Mo1 Re1 S3 Te1 (space group #156), chlorine substitutional on sulfur (ClS) (site 3 of 3), 16.7% Cl | PBE+D3(BJ) | a-axis length: 3.174 angstrom | unit-cell parameter c: 12.86 angstrom | mean dopant–neighbour distance over the 3 closest atoms: 2.578 angstrom | change in cell volume per atom: 1.142 %
Ag2CuAl9 (space group P4/mmm) | PBEsol | a-axis length: 3.977 angstrom | unit-cell parameter c: 12.05 angstrom